r2SCAN+U gives Cr2Ga2MgNiO8 (C2) a volume per atom of 10.1 Å³ per atom.

r2SCANh gives NaBiSe2 (R-3m) an E_form of -0.86 eV/atom.

r2SCAN+rVV10 predicts that the Na-Ag-Bi compound NaAgBi (P-6m2) has a K_0 of 43 GPa.

r²SCAN gives WMoO6 (Amm2) an ε_STH − ε_VBM of 1.05 eV, a hole self-trapping energy of 0.25 eV and an O-site self-trapped hole (STH) level above the valence band edge of 1.05 eV.